First-principles data

Within ωB97M-V//ωB97X-D3(BJ), gaseous AlMe(iBu) (name: isobutyl(methyl)aluminium) is found to have a Al 3p share of the orbital emptied by vertical ionization of 39 %, a Al 3s share of the orbital emptied by vertical ionization of 27 %, a C 2p share of the orbital emptied by vertical ionization of 17 %, a H 1s share of the orbital emptied by vertical ionization of 6 %, a share of the orbital emptied by vertical ionization that lies outside the free atoms' occupied shells of 7 % and a root-mean-square radius of the orbital emptied by vertical ionization of 1.9 Å.
Within HSE06-D3(BJ)//r2SCAN+rVV10, the reaction N-H* + SiMe3(NMe2) → N-SiMe3* + HNMe2 (SiMe3(NMe2) = (dimethylamino)trimethylsilane) on Si(100)-2×1 fully covered by H–Si–Si–NH<sub>2</sub> dimers with the same orientation along the row (A = 1.18 nm² per cell) (remark: r2SCAN+rVV10 missed its lab check on barriers) is found to have an activation barrier (from the adsorbed state) of 1.31 eV and a transition-state energy (relative to the separated reactants) of 0.70 eV.
Within RPBE//r2SCAN+rVV10, the reaction O-Sn(NMe2)3* + H → O-Sn(NMe2)2* + HNMe2 (ligand's removal by a hydrogen atom; following O-H* + Sn(NMe2)4 → O-Sn(NMe2)3* + HNMe2; the grafted Sn is bonded to one O of the surface) on hydroxylated α-cristobalite SiO<sub>2</sub>(101) with 4.9 single silanols per nm² (A = 1.63 nm² per surface cell) (remark: not checked against measurements; the surface has already gained unpaired spins) is found to have an adsorption energy before reaction (negative if bound) of -0.59 eV.
Within PBE0-D3(BJ)//ωB97X-D3(BJ), gaseous WOI (name: iodooxotungsten) (remark: not checked against measurements; a ground state's spin is unsure; probably a little low, as the bonds to iodine come out too short) is found to have an anion vertical detachment energy of 1.77 eV.
Within RPBE on rescaled rev-vdW-DF2 geometries, the N_Co defect 0.1 Å beneath the Co/Si-terminated (100) surface of CoSi (nitrogen relaxes away from the ideal site) (remark: the same calculation in rev-vdW-DF2 missed its lab check on pure metals) is found to have a segregation energy (from the like site 4.3 Å deep, negative if this site is favored) of -2.87 eV.
Within HSE06 on r2SCAN+rVV10 geometries, 12.5 cat% Ce-doped t-ZrO<sub>2</sub> (P42/nmc) with dopants filling, one after another, neighboring cation layers normal to the polar-phase a axis (variable-cell relaxation to zero stress, Zr<sub>28</sub>Ce<sub>4</sub>O<sub>64</sub> supercell) (remark: not checked against measurements) is found to have a calculated band gap (counting any defect levels) of 4.10 eV.
O_i in an a-HfO<sub>2</sub> stack with TiN(001) electrodes on both sides (at interface 1, 6.3 Å from the electrode's outer plane, in amorphous HfO<sub>2</sub>, 8.6×10¹³ per cm²) was studied in r²SCAN (remark: one site in one model; includes a wider rearrangement of the stack; a lone defect's would differ; only one void was searched; not checked against measurements), where its formation energy at the electrode's Fermi level (against O2 molecules) equals -4.01 eV.
the gas-phase dissociation YCl2(SH)⁻ → YCl2⁻ + SH was studied in ωB97M-V//ωB97X-D3(BJ) (remark: not checked against measurements), where its dissociation energy at 0 K equals 3.82 eV.
Within CCSD(T)//PBE0-D3(BJ), the gas-phase reaction WF2(OH)4 → WF2(OH)3 + OH (remark: not checked against measurements) is found to have a bond dissociation enthalpy at 298 K of 352.4 kJ/mol.
Within r²SCAN, Ga1 Hf1 Ni1 [P-62m] is found to have a lattice constant a of 6.818 Å and a lattice constant c of 3.389 Å.
The reaction Hacac → acac* + H* (by O-H scission; Hacac = acetylacetone (enol)) on clean Pt(111) surface (A = 1.07 nm² per cell) was studied in r2SCAN+rVV10 (remark: its electronic state is in doubt), where its O-H distance at the transition state (a bond that the reaction breaks) equals 1.35 Å, its lower bound on the transition state's imaginary frequency equals 459 cm-1 and its zero-point correction to the transition-state energy (relative to the separated reactants) equals -0.18 eV.
SiCl<sub>4</sub> adsorbed on InP(100)-(2×2), ending in P dimers with one H each (undissociated, 0.72 molecules/nm²) was studied in r2SCAN+rVV10 (remark: not checked against measurements; at best metastable, as a reacted form is lower in r2SCAN+rVV10), where its adsorption energy (negative if bound) equals -0.48 eV.
perovskite SrZrO3 ((111) film at 0% biaxial strain, space group Pnma) was studied in r2SCAN+rVV10 (remark: not checked against measurements), where its mean bond length of Sr equals 2.674 Å, its shortest bond of Sr equals 2.513 Å, its effective coordination number of Sr equals 7.8, its largest displacement of Sr from its ideal site equals 0.18 Å, its mean bond length of Zr equals 2.098 Å and its shortest bond of Zr equals 2.095 Å.
Within RPBE//rev-vdW-DF2, the dissociation of adsorbed SiH<sub>3</sub>SiH<sub>2</sub> to adsorbed SiH<sub>3</sub> and SiH<sub>2</sub> on Sc/Si-terminated ScSi(010) (c < a < b setting) (remark: not checked against measurements; the program warned about an electronic state) is found to have a reaction energy (each species adsorbed separately) of -0.07 eV.
Within r²SCAN, an O atom (bonded to 2 In and 2 Zn at 1.88 to 2.22 Å) in amorphous In-Ga-Zn oxide (In:Ga:Zn = 3:1:2) (defect-free, quenched sample 2) (remark: such values missed their lab check; a learned potential made the glass) is found to have a quadrupole coupling C_Q of ¹⁷O of -3.25 MHz and a field-gradient asymmetry η of 0.83.
Within PBEsol + Boltzmann transport with a constant mean free path, Ba3Ir4Ge16 [I4/mmm] (r2SCAN structure) (remark: the same calculation in r2SCAN missed its lab check; a component's sign depends on the scattering that is assumed) is found to have an ordinary weak-field Hall coefficient at 295 K (negative if electron-like) (field along a) of 1.61 ×10⁻¹⁰ m³/C, an ordinary weak-field Hall coefficient at 295 K (negative if electron-like) (field along c) of -0.752 ×10⁻¹⁰ m³/C and an ordinary weak-field Hall coefficient at 295 K (negative if electron-like) (averaged over directions) of 0.826 ×10⁻¹⁰ m³/C.
the gas-phase dissociation MoCl4(NCMe)2⁺ → MoCl3(NCMe)2 + Cl⁺ (NCMe: acetonitrile) was studied in ωB97M-V//ωB97X-D3(BJ) (remark: not checked against measurements), where its dissociation energy at 0 K equals 8.24 eV.
a rutile TiO<sub>2</sub> supercell (8 formula units) with 1 Si substituting for Ti ((110) film coherently strained to RuO<sub>2</sub>, space group P1) was studied in HSE06 on r2SCAN+rVV10 geometries (remark: not checked against measurements; for one orientation of the dopants), where its calculated band gap equals 3.36 eV.
Within r²SCAN, an ordered alloy formed by replacing 1 out of every 8 Ga atoms with Be in GaAs (gallium monoarsenide) [F-43m] (charge-neutral Ga<sub>7</sub>BeAs<sub>8</sub> cell with F-43m symmetry, under [111] uniaxial tensile stress, remaining stresses zero) is found to have a distance between the Be-As neighbours that the load stretches most (at 12.5% tensile strain) of 2.655 Å, a distance between the Be-As neighbours that the load stretches most (at 13.1% tensile strain) of 2.752 Å, a distance between the Be-As neighbours that the load stretches most (at 13.7% tensile strain) of 2.840 Å, a distance between the Be-As neighbours that the load stretches most (at 15% tensile strain) of 3.040 Å and a distance between the Be-As neighbours that the load stretches most (at 17.5% tensile strain) of 3.403 Å.
Within r2SCAN+rVV10, orthorhombic Pca2_1 HfO<sub>2</sub>:Y (6.25% of cation sites) with compensating vacancies on 1.56% and additional uncompensated vacancies on 1.56% of the O sites (zero external stress, random alloy modelled by one Hf<sub>30</sub>Y<sub>2</sub>O<sub>62</sub> SQS) is found to have a mean Born effective charge of Y of 4.03 e, a mean Born effective charge of Hf of 5.12 e and a mean Born effective charge of O of -2.61 e.
Within optB88-vdW//PBE0-D3(BJ), the gas-phase reaction Zn(C2H5)F → ZnHF + C2H4 (remark: the same calculation in ωB97M-V missed its lab check on main-group barriers) is found to have an activation enthalpy at 298 K (one step) of 223.7 kJ/mol.
rs-Al<sub>0.67</sub>Sc<sub>0.33</sub>N with 6.25% Ti and 2.08% charge-compensating vacancies on the cation sites (zero external stress, random alloy modelled by one Al<sub>28</sub>Sc<sub>16</sub>Ti<sub>3</sub>N<sub>48</sub> SQS) was studied in r²SCAN (remark: the same calculation in r2SCAN+rVV10 missed its lab check), where its energy relative to the wurtzite phase equals 86.6 meV per formula unit.
the reaction 5 PtSi(s) + Pt(PF3)4(g) → 2 Pt2Si(s) + 2 PtP2(s) + 3 SiF4(g) was studied in optB88-vdW//rev-vdW-DF2 (remark: this method missed its lab check, putting depositions too far uphill), where its electronic reaction energy equals -10.70 eV, its reaction free energy with each gas at 1 bar (200 °C) equals -11.71 eV, its reaction free energy with each gas at 1 bar (300 °C) equals -11.89 eV and its reaction free energy with each gas at 1 bar (400 °C) equals -12.07 eV.
the elementary step MoO(OH)* → MoO<sub>2</sub>* + H* on β-Mo<sub>2</sub>N(001) (Mo/N termination) was studied in harmonic transition-state theory on rev-vdW-DF2 (remark: this method missed its lab check on barriers), where its log10 of the forward rate constant in s⁻¹ (200 °C) equals 3.6, its log10 of the forward rate constant in s⁻¹ (300 °C) equals 5.1, its log10 of the forward rate constant in s⁻¹ (400 °C) equals 6.2 and its log10 of the backward rate constant in s⁻¹ (300 °C, per site at unit coverages) equals -0.5.